Relaxed structures from a DFT study of these cases:
- N on Si's site with added H near the interface of Si3N4 on Si(001)
- N on Si's site near the interface of Si3N4 on Si(001)

They can include metastable forms and reference structures, such as a clean host or a free molecule. Learned potentials proposed many of the starting structures, and made any amorphous part.

A periodic cell (H19N73Si162, charge -2), relaxed in r2SCAN:
254
Lattice="11.5491 0 0 0 11.5491 0 0.5542 0.4135 28.1478" pbc="T T T"
N 6.866 3.543 0.025
Si 6.563 8.959 0.028
N 11.404 5.041 0.105
N 6.557 10.646 0.117
H 0.11 6.004 0.288
N 4.04 3.939 0.46
N 4.157 0.237 0.569
Si 9.715 0.464 0.792
Si 9.918 4.572 0.981
Si 9.722 8.479 0.956
Si 2.483 3.462 1.142
Si 5.642 3.802 1.208
Si 2.55 11.521 1.229
Si 2.826 7.719 1.321
Si 5.647 11.418 1.405
Si 5.222 7.833 1.537
Si 9.971 2.37 2.215
Si 2.135 5.66 2.345
Si 9.776 6.399 2.379
Si 5.892 5.807 2.507
Si 9.642 10.203 2.482
Si 5.999 1.915 2.57
Si 2.175 9.632 2.568
Si 2.272 1.802 2.7
Si 5.724 9.675 2.922
Si 8.043 2.148 3.722
Si 0.194 6.045 3.702
Si 0.207 2.135 3.786
Si 7.882 6.038 3.773
Si 0.112 9.867 3.765
Si 3.976 5.759 3.89
Si 7.835 9.831 3.949
Si 4.153 1.913 4.05
Si 3.852 9.715 4.218
Si 0.196 4.092 5.11
Si 7.942 4.061 5.115
Si 0.185 7.909 5.147
Si 0.179 0.206 5.192
Si 7.906 0.251 5.224
Si 7.865 7.87 5.246
Si 4.058 3.907 5.297
Si 3.965 7.682 5.325
Si 4.017 0.102 5.489
Si 9.843 4.032 6.516
Si 9.824 0.153 6.598
Si 2.078 4.004 6.565
Si 6.031 4.001 6.556
Si 2.039 7.819 6.624
Si 5.948 7.808 6.612
Si 9.826 7.834 6.556
Si 2.028 0.175 6.69
Si 6.024 0.158 6.682
Si 9.832 2.122 7.916
Si 9.837 5.917 7.937
Si 2.057 2.124 7.99
Si 5.99 2.117 7.977
Si 2.077 5.898 7.968
Si 5.99 5.889 7.964
Si 2.087 9.741 7.983
Si 5.989 9.73 7.979
Si 9.826 9.742 7.954
Si 4.028 2.118 9.301
Si 7.924 2.111 9.308
Si 0.184 5.888 9.347
Si 4.035 5.912 9.296
Si 7.916 5.891 9.314
Si 4.04 9.741 9.317
Si 7.905 9.707 9.342
Si 11.706 2.112 9.354
Si 0.187 9.712 9.359
Si 7.916 0.155 10.604
Si 4.038 11.7 10.609
Si 11.741 11.688 10.638
Si 4.028 4.024 10.698
Si 7.931 4.005 10.727
Si 4.038 7.805 10.704
Si 7.883 7.769 10.719
Si 11.748 7.776 10.747
Si 11.747 4.013 10.758
Si 5.981 0.186 11.929
Si 5.963 4.044 12.043
Si 9.819 11.634 11.974
Si 2.128 11.712 11.976
Si 2.14 4.02 12.12
Si 9.844 3.963 12.128
Si 9.798 7.717 12.079
Si 2.141 7.786 12.123
Si 5.947 7.784 12.102
Si 5.957 2.092 13.318
Si 9.792 9.694 13.307
Si 2.069 9.803 13.336
Si 6 9.827 13.279
Si 2.195 2.048 13.395
Si 9.933 1.958 13.365
Si 2.15 5.884 13.604
Si 5.895 5.867 13.566
Si 9.802 5.851 13.562
Si 7.928 1.964 14.55
Si 4.065 9.958 14.558
Si 7.893 9.704 14.678
Si 11.67 9.694 14.671
Si 0.314 1.85 14.76
Si 4.108 2.17 14.788
Si 7.83 5.799 14.922
Si 11.736 5.85 14.945
Si 4.037 5.873 15.123
Si 4.106 8.168 15.969
Si 7.994 11.673 15.957
Si 7.896 3.694 16.092
Si 11.726 3.762 16.066
Si 7.784 7.83 16.146
Si 4.206 11.781 16.059
Si 11.811 7.876 16.187
Si 11.802 11.438 16.233
Si 3.958 3.754 16.601
N 1.412 10.408 16.945
H 3.097 0.395 17.021
H 9.664 9.759 17.112
Si 9.814 0.658 17.326
Si 9.835 3.125 17.298
Si 9.757 8.27 17.304
Si 2.266 8.686 17.272
Si 5.908 8.5 17.441
Si 6.154 11.665 17.368
Si 6.167 3.195 17.63
Si 1.683 3.268 17.784
N 2.048 10.144 18.233
N 6.128 10.095 18.16
N 6.314 1.527 18.455
N 1.265 1.777 18.459
N 2.799 7.426 18.493
N 5.676 7.357 18.732
H 6.394 6.64 18.791
N 9.804 4.001 18.882
N 6.645 4.323 18.937
N 1.299 4.606 18.947
H 11.606 7.312 18.935
H 6.858 10.03 18.881
N 4.009 5.11 19.442
Si 4.176 6.843 19.37
Si 1.412 7.423 19.505
N 11.109 9.935 19.518
Si 9.91 11.2 19.477
Si 9.822 8.745 19.611
Si 8.225 4.071 19.664
Si 11.331 4.279 19.776
Si 1.241 10.218 19.768
Si 0.703 1.44 20.014
N 8.71 10.091 20.122
Si 6.416 1.691 20.207
Si 5.355 4.303 20.17
Si 2.439 4.952 20.245
N 10.606 0.885 20.378
N 1.73 8.821 20.529
H 9.977 1.66 20.558
N 7.81 2.638 20.637
N 5.092 2.704 20.681
N 0.471 2.981 20.717
N 1.751 6.411 20.809
N 1.573 11.606 20.789
H 3.972 10.239 20.886
N 9.277 7.789 20.992
N 8.373 5.075 21.078
H 6.091 8.649 21.085
N 4.183 7.193 21.177
N 10.936 5.129 21.286
N 5.991 0.579 21.513
Si 2.611 7.777 21.511
H 6.5 5.785 21.59
Si 8.325 9.232 21.588
N 5.77 5.086 21.668
Si 9.575 6.18 21.669
N 3.058 4.417 21.809
N 6.598 9.228 21.755
N 3.97 10.43 21.89
Si 8.267 3.628 22
Si 4.87 1.813 22.141
Si 11.227 3.555 22.072
Si 4.275 5.721 22.191
Si 2.62 11.517 22.191
Si 5.682 10.594 22.284
N 3.16 1.608 22.375
N 9.761 2.846 22.411
H 11.587 8.764 22.426
Si 2.48 3.141 22.819
H 11.004 11.643 22.789
N 11.308 8.011 23.045
N 2.422 8.104 23.108
N 0.801 3.088 23.245
N 8.951 9.568 23.228
N 9.274 6.449 23.415
N 7.956 3.843 23.726
N 5.433 2.054 23.809
Si 9.812 8.115 23.809
N 2.086 10.87 23.797
N 10.881 11.562 23.802
N 8.213 0.974 23.86
Si 9.082 2.454 23.913
N 4.213 5.968 23.91
Si 1.109 7.46 23.912
N 6.044 10.847 24.002
N 1.348 5.819 24.103
H 4.428 7.95 24.233
Si 9.221 11.108 24.163
Si 2.665 9.283 24.296
Si 6.578 0.905 24.433
N 3.072 3.552 24.367
H 0.581 5.307 24.523
Si 8.38 5.361 24.473
Si 2.819 5.224 24.736
N 4.295 8.844 24.697
Si 0.789 11.562 24.758
Si 11.965 2.764 24.851
N 7.03 6.328 24.89
Si 5.484 5.659 25.009
N 10.255 2.534 25.088
Si 4.455 2.817 25.052
N 1.407 8.459 25.316
Si 5.551 9.793 25.278
N 1.278 1.505 25.541
N 10.097 8.414 25.543
N 5.234 4.154 25.786
N 8.807 10.856 25.848
N 11.932 4.101 25.921
N 9.11 4.925 26.012
N 11.877 10.734 26.135
N 6.574 1.028 26.186
Si 11.663 9.053 26.242
N 3.92 1.75 26.308
Si 10.29 3.752 26.253
N 6.982 8.856 26.284
Si 8.822 9.242 26.34
Si 6.757 7.092 26.444
N 2.809 5.348 26.487
N 4.752 10.596 26.525
N 5.183 6.533 26.576
Si 2.301 1.73 26.932
Si 7.999 0.402 27.022
Si 5.034 0.655 26.992
H 4.024 10.062 26.979
Si 4.438 5.072 27.065
Si 1.414 4.589 27.163
H 10.222 3.283 27.636
Si 8.58 5.107 27.679
N 7.776 6.601 27.698
Si 11.997 11.087 27.81
N 9.03 1.334 27.905
N 2.054 3.191 27.941
H 2.995 8.311 28.038
N 11.608 9.259 28.016
N 2.038 11.891 27.988
H 7.764 2.99 28.114
H 8.38 7.331 28.065
N 8.848 9.013 28.054

A periodic cell (H19N73Si162, charge -2), relaxed in r2SCAN:
254
Lattice="11.5491 0 0 0 11.5491 0 0.5542 0.4135 28.1478" pbc="T T T"
N 6.855 3.539 0.017
Si 6.576 8.957 0.03
N 11.395 5.045 0.085
N 6.578 10.644 0.13
H 0.073 6.021 0.239
N 4.033 3.957 0.447
N 4.168 0.247 0.572
Si 9.722 0.456 0.803
Si 9.919 4.563 0.97
Si 9.728 8.463 0.962
Si 2.475 3.485 1.131
Si 5.633 3.808 1.199
Si 2.561 11.537 1.235
Si 2.83 7.733 1.32
Si 5.656 11.421 1.406
Si 5.226 7.841 1.537
Si 9.976 2.371 2.212
Si 2.132 5.676 2.341
Si 9.774 6.388 2.376
Si 5.89 5.811 2.503
Si 9.639 10.196 2.482
Si 5.999 1.925 2.565
Si 2.179 9.644 2.571
Si 2.279 1.825 2.693
Si 5.725 9.681 2.925
Si 8.045 2.159 3.715
Si 0.192 6.054 3.7
Si 0.214 2.148 3.78
Si 7.88 6.042 3.77
Si 0.112 9.874 3.764
Si 3.976 5.771 3.887
Si 4.156 1.932 4.047
Si 7.835 9.836 3.95
Si 3.854 9.726 4.221
Si 0.201 4.104 5.107
Si 7.944 4.069 5.113
Si 0.181 7.916 5.149
Si 0.185 0.219 5.181
Si 7.909 0.262 5.214
Si 7.865 7.875 5.244
Si 4.064 3.924 5.301
Si 3.967 7.692 5.328
Si 4.019 0.119 5.483
Si 9.846 4.045 6.511
Si 9.831 0.17 6.583
Si 2.08 4.019 6.565
Si 6.04 4.017 6.56
Si 2.037 7.83 6.623
Si 5.953 7.821 6.613
Si 9.821 7.842 6.561
Si 2.029 0.19 6.682
Si 6.028 0.175 6.671
Si 9.838 2.133 7.906
Si 9.829 5.922 7.942
Si 9.831 9.766 7.94
Si 2.06 2.136 7.984
Si 6.001 2.127 7.974
Si 2.076 5.911 7.973
Si 6.001 5.906 7.972
Si 2.088 9.758 7.975
Si 5.996 9.752 7.97
Si 4.033 2.128 9.289
Si 7.939 2.122 9.305
Si 11.708 2.127 9.347
Si 4.042 5.926 9.292
Si 7.918 5.9 9.342
Si 11.724 5.903 9.346
Si 0.186 9.732 9.35
Si 7.915 9.744 9.329
Si 4.045 9.76 9.301
Si 4.043 0.165 10.6
Si 7.925 0.179 10.619
Si 11.74 0.157 10.634
Si 4.036 4.031 10.684
Si 7.916 3.992 10.749
Si 4.056 7.827 10.686
Si 7.92 7.819 10.703
Si 11.746 7.8 10.738
Si 11.735 4.025 10.751
Si 5.976 0.207 11.932
Si 2.13 0.177 11.963
Si 9.833 11.66 11.994
Si 2.143 4.046 12.086
Si 5.941 3.996 12.071
Si 9.838 3.989 12.137
Si 2.149 7.797 12.09
Si 5.987 7.814 12.055
Si 9.815 7.78 12.101
Si 2.109 9.805 13.307
Si 6.045 9.843 13.256
Si 5.862 2.047 13.41
Si 9.886 1.987 13.387
Si 2.168 2.082 13.358
Si 9.826 9.753 13.376
Si 5.965 5.891 13.477
Si 9.817 5.893 13.548
Si 2.184 5.904 13.567
Si 4.104 9.977 14.512
Si 7.875 1.953 14.577
Si 0.303 1.943 14.735
Si 7.895 9.756 14.709
Si 11.757 9.756 14.714
Si 3.95 2.101 14.905
Si 7.848 5.808 14.905
Si 11.763 5.87 14.899
Si 4.144 5.892 14.992
Si 4.226 8.139 15.851
Si 7.892 11.705 16.04
Si 7.901 3.699 16.092
Si 11.817 3.826 16.113
Si 7.823 7.843 16.126
Si 0.319 7.886 16.145
Si 0.443 11.589 16.172
Si 3.751 11.637 16.178
Si 3.991 3.924 16.504
N 2.116 11.19 16.827
H 9.681 9.732 17.087
Si 2.419 8.54 17.196
Si 9.866 3.137 17.277
Si 9.804 8.245 17.277
Si 9.898 0.641 17.381
Si 5.942 8.496 17.426
Si 5.911 11.669 17.41
Si 6.14 3.235 17.628
Si 1.951 3.48 17.691
N 2.147 10.152 17.901
N 6.048 10.089 18.179
H 1.402 1.129 18.409
N 2.818 7.394 18.437
N 6.204 1.547 18.462
H 6.371 6.57 18.696
N 5.697 7.331 18.69
N 9.771 4.018 18.849
H 11.654 7.356 18.827
N 0.711 0.552 18.894
H 6.816 10.056 18.865
N 6.619 4.335 18.956
N 1.289 4.624 19.003
Si 4.2 6.863 19.361
N 3.986 5.147 19.469
Si 1.421 7.525 19.459
N 11.089 9.87 19.491
Si 1.228 10.451 19.512
Si 9.853 11.117 19.544
Si 9.83 8.672 19.589
Si 8.21 4.067 19.665
Si 11.308 4.208 19.729
N 8.64 9.952 20.038
Si 6.377 1.708 20.214
Si 5.328 4.33 20.199
Si 2.398 5.069 20.275
N 1.843 8.99 20.292
Si 11.91 1.113 20.467
N 7.793 2.631 20.63
N 11.855 2.803 20.606
N 5.083 2.737 20.731
N 10.29 0.588 20.829
N 1.735 6.566 20.801
H 3.93 10.322 20.942
N 9.287 7.729 20.984
H 9.648 1.335 21.071
N 8.382 5.054 21.087
N 4.175 7.273 21.145
H 6.052 8.649 21.109
N 1.435 11.492 21.158
N 10.969 5.068 21.251
Si 2.622 7.981 21.425
N 5.981 0.581 21.515
H 6.483 5.834 21.594
Si 8.312 9.174 21.564
N 5.74 5.149 21.674
Si 9.608 6.14 21.666
N 3.005 4.486 21.812
N 6.586 9.214 21.772
Si 11.212 3.501 22.017
Si 8.252 3.614 22.004
N 3.973 10.445 21.956
Si 4.878 1.814 22.174
Si 4.243 5.805 22.179
Si 5.691 10.593 22.304
N 3.181 1.624 22.415
N 9.743 2.845 22.427
H 11.547 8.826 22.428
Si 2.626 11.512 22.355
Si 2.495 3.162 22.808
H 11.05 11.492 22.828
N 11.302 8.031 23.009
N 2.401 8.226 23.047
N 0.804 3.061 23.186
N 8.948 9.547 23.209
N 9.309 6.419 23.416
N 7.939 3.834 23.732
N 5.448 2.054 23.832
Si 1.123 7.5 23.847
Si 9.818 8.103 23.799
N 10.908 11.504 23.842
N 8.223 0.965 23.872
Si 9.074 2.454 23.928
N 4.203 6.013 23.904
N 1.366 5.857 24.047
N 6.058 10.845 24.019
N 2.174 10.909 23.972
H 4.438 7.943 24.249
Si 9.233 11.088 24.159
Si 2.682 9.292 24.343
N 3.069 3.578 24.36
H 0.577 5.353 24.434
Si 6.59 0.902 24.453
Si 8.385 5.351 24.471
Si 2.813 5.254 24.721
N 4.306 8.832 24.724
Si 11.977 2.777 24.815
Si 0.799 11.559 24.822
N 7.039 6.332 24.882
Si 5.483 5.678 24.994
N 10.27 2.54 25.076
Si 4.449 2.828 25.051
N 1.407 8.445 25.3
Si 5.561 9.79 25.292
N 10.105 8.409 25.538
N 1.26 1.527 25.561
N 5.225 4.174 25.771
N 8.807 10.847 25.848
N 11.948 4.133 25.869
N 9.11 4.912 26.013
N 6.584 1.032 26.203
Si 10.316 3.761 26.238
Si 11.674 9.037 26.25
N 11.88 10.722 26.184
N 3.918 1.763 26.313
N 6.991 8.854 26.291
Si 8.833 9.236 26.34
Si 6.766 7.092 26.441
N 2.805 5.374 26.474
N 4.767 10.601 26.538
N 5.189 6.547 26.565
Si 2.296 1.744 26.94
Si 8.012 0.396 27.027
Si 5.036 0.666 26.993
H 4.033 10.073 26.99
Si 1.411 4.606 27.136
Si 4.434 5.092 27.051
H 10.289 3.29 27.623
Si 8.576 5.096 27.675
N 7.779 6.593 27.696
Si 12.011 11.067 27.849
N 9.053 1.331 27.899
N 2.046 3.214 27.931
H 3.002 8.326 28.038
N 11.627 9.224 28.036
N 2.044 11.904 28.001
H 7.749 2.985 28.107
H 8.386 7.321 28.063
N 8.859 9.003 28.054

A periodic cell (H19N73Si162, charge -1, net moment 1 μB), relaxed in r2SCAN:
254
Lattice="11.5491 0 0 0 11.5491 0 0.5542 0.4135 28.1478" pbc="T T T"
N 6.854 3.538 0.017
Si 6.576 8.958 0.036
N 11.395 5.045 0.088
N 6.576 10.644 0.132
H 0.072 6.021 0.242
N 4.033 3.956 0.452
N 4.167 0.244 0.574
Si 9.722 0.455 0.805
Si 9.92 4.561 0.974
Si 9.729 8.463 0.965
Si 2.476 3.482 1.136
Si 5.634 3.806 1.202
Si 2.56 11.534 1.238
Si 2.829 7.73 1.321
Si 5.655 11.42 1.409
Si 5.225 7.838 1.54
Si 9.977 2.369 2.214
Si 2.131 5.673 2.342
Si 9.773 6.387 2.378
Si 5.89 5.809 2.504
Si 9.639 10.195 2.484
Si 5.999 1.923 2.567
Si 2.178 9.64 2.572
Si 2.278 1.821 2.696
Si 5.724 9.678 2.926
Si 8.045 2.156 3.716
Si 0.191 6.051 3.7
Si 0.213 2.144 3.783
Si 7.879 6.04 3.771
Si 0.111 9.87 3.765
Si 3.975 5.767 3.887
Si 4.156 1.928 4.049
Si 7.834 9.833 3.951
Si 3.852 9.722 4.222
Si 0.199 4.1 5.107
Si 7.943 4.066 5.112
Si 0.18 7.913 5.149
Si 0.183 0.214 5.183
Si 7.907 0.259 5.214
Si 7.864 7.872 5.244
Si 4.062 3.92 5.3
Si 3.966 7.687 5.327
Si 4.018 0.114 5.484
Si 9.844 4.04 6.509
Si 9.827 0.164 6.584
Si 2.079 4.015 6.563
Si 6.038 4.013 6.558
Si 2.036 7.825 6.622
Si 5.951 7.817 6.612
Si 9.819 7.838 6.559
Si 2.028 0.185 6.681
Si 6.028 0.17 6.671
Si 9.835 2.128 7.904
Si 9.826 5.917 7.939
Si 9.826 9.759 7.941
Si 2.058 2.132 7.981
Si 5.998 2.124 7.971
Si 2.073 5.907 7.971
Si 6 5.901 7.97
Si 5.994 9.746 7.97
Si 2.086 9.752 7.973
Si 4.031 2.123 9.285
Si 7.936 2.116 9.301
Si 11.706 2.122 9.343
Si 4.04 5.922 9.288
Si 7.917 5.893 9.34
Si 11.721 5.899 9.341
Si 0.184 9.728 9.347
Si 7.911 9.735 9.331
Si 4.042 9.755 9.299
Si 4.041 0.161 10.595
Si 7.924 0.174 10.614
Si 11.738 11.702 10.63
Si 4.034 4.027 10.678
Si 7.913 3.984 10.746
Si 11.73 4.021 10.745
Si 4.052 7.821 10.682
Si 7.913 7.806 10.706
Si 11.741 7.795 10.733
Si 5.975 0.197 11.924
Si 2.129 11.721 11.957
Si 9.831 11.653 11.988
Si 2.139 4.043 12.075
Si 5.936 3.989 12.067
Si 9.836 3.982 12.133
Si 2.144 7.797 12.082
Si 5.976 7.804 12.06
Si 9.812 7.78 12.1
Si 2.167 2.08 13.346
Si 2.107 9.802 13.303
Si 6.049 9.835 13.25
Si 5.867 2.037 13.397
Si 9.88 1.978 13.381
Si 9.824 9.751 13.376
Si 5.959 5.876 13.486
Si 9.801 5.888 13.54
Si 2.172 5.899 13.555
Si 4.106 9.964 14.498
Si 7.872 1.943 14.574
Si 0.305 1.924 14.723
Si 7.894 9.747 14.709
Si 11.757 9.754 14.71
Si 3.951 2.08 14.888
Si 7.842 5.809 14.912
Si 11.752 5.894 14.883
Si 4.12 5.906 14.989
Si 4.226 8.145 15.863
Si 7.888 11.697 16.036
Si 7.888 3.692 16.083
Si 11.718 3.829 16.066
Si 7.823 7.841 16.133
Si 11.864 7.896 16.155
Si 0.442 11.581 16.177
Si 3.764 11.618 16.166
Si 4.059 3.909 16.48
N 2.126 11.21 16.831
H 9.677 9.739 17.082
Si 2.418 8.551 17.203
Si 9.828 3.116 17.293
Si 9.801 8.254 17.285
Si 9.888 0.628 17.376
Si 5.946 8.493 17.434
Si 5.918 11.66 17.414
Si 6.162 3.217 17.646
Si 1.925 3.777 17.568
N 2.157 10.168 17.907
N 6.052 10.085 18.187
H 1.48 1.095 18.408
N 2.812 7.391 18.435
N 6.207 1.543 18.466
H 6.377 6.575 18.715
N 5.692 7.326 18.692
H 11.653 7.353 18.828
N 0.729 0.591 18.873
N 9.762 4.014 18.851
H 6.818 10.053 18.876
N 6.615 4.332 18.957
N 1.291 4.614 19.002
Si 4.196 6.862 19.364
N 3.978 5.141 19.459
Si 1.419 7.536 19.462
N 11.096 9.889 19.483
Si 1.236 10.465 19.519
Si 9.854 11.126 19.549
Si 9.836 8.685 19.596
Si 8.202 4.072 19.677
Si 11.288 4.207 19.737
N 8.648 9.965 20.047
Si 6.377 1.705 20.226
Si 5.321 4.325 20.202
Si 2.407 5.072 20.294
N 1.843 8.994 20.292
Si 11.928 1.135 20.455
N 7.789 2.636 20.637
N 11.873 2.824 20.609
N 5.075 2.731 20.728
N 10.311 0.613 20.81
N 1.73 6.564 20.794
H 3.944 10.336 20.933
N 9.289 7.736 20.981
H 9.672 1.355 21.074
N 8.382 5.059 21.091
N 4.169 7.266 21.143
H 6.061 8.656 21.099
N 1.455 11.503 21.128
N 10.967 5.075 21.245
Si 2.622 7.983 21.43
N 5.98 0.58 21.518
H 6.485 5.828 21.59
Si 8.316 9.18 21.573
N 5.737 5.15 21.668
Si 9.605 6.151 21.671
N 3.008 4.484 21.816
N 6.59 9.215 21.769
N 3.975 10.442 21.949
Si 11.217 3.51 22.026
Si 8.254 3.619 22.013
Si 4.877 1.812 22.181
Si 4.247 5.807 22.19
Si 5.693 10.59 22.311
N 3.179 1.623 22.415
N 9.747 2.849 22.424
H 11.55 8.835 22.45
Si 2.63 11.508 22.353
Si 2.498 3.159 22.819
H 11.049 11.496 22.828
N 11.302 8.025 23.009
N 2.4 8.221 23.049
N 0.807 3.062 23.189
N 8.953 9.548 23.21
N 9.309 6.421 23.417
N 7.943 3.835 23.734
N 5.449 2.054 23.834
Si 9.82 8.104 23.807
N 10.908 11.507 23.841
N 8.225 0.967 23.869
Si 9.077 2.453 23.93
N 4.206 6.012 23.909
Si 1.122 7.495 23.852
N 1.368 5.852 24.049
N 6.06 10.844 24.021
N 2.168 10.904 23.96
Si 9.234 11.09 24.165
H 4.44 7.942 24.251
Si 2.682 9.289 24.346
N 3.074 3.578 24.363
Si 6.592 0.901 24.457
H 0.584 5.354 24.458
Si 8.387 5.353 24.478
Si 2.815 5.255 24.73
N 4.307 8.834 24.719
Si 11.979 2.777 24.821
Si 0.8 11.56 24.822
N 7.041 6.333 24.885
Si 5.487 5.678 25.003
N 10.273 2.542 25.076
Si 4.453 2.828 25.059
N 1.407 8.445 25.3
Si 5.562 9.788 25.297
N 10.105 8.411 25.54
N 1.265 1.526 25.559
N 5.227 4.175 25.776
N 8.807 10.848 25.85
N 11.95 4.133 25.872
N 9.112 4.912 26.015
N 6.585 1.032 26.204
Si 10.317 3.762 26.242
N 11.882 10.722 26.183
N 3.92 1.762 26.315
N 6.991 8.855 26.292
Si 11.675 9.037 26.254
Si 8.832 9.237 26.344
Si 6.768 7.094 26.446
N 2.806 5.374 26.478
N 4.764 10.601 26.537
N 5.19 6.547 26.569
Si 2.298 1.743 26.943
Si 8.012 0.397 27.031
Si 5.036 0.664 26.997
H 4.035 10.07 26.995
Si 1.412 4.605 27.142
Si 4.435 5.092 27.058
H 10.29 3.286 27.626
Si 8.577 5.095 27.68
N 7.782 6.594 27.698
N 9.054 1.332 27.9
N 2.047 3.212 27.933
Si 12.012 11.068 27.851
H 3 8.322 28.038
N 11.627 9.225 28.037
N 2.044 11.903 28.002
H 7.749 2.985 28.108
H 8.389 7.32 28.068
N 8.859 9.005 28.057
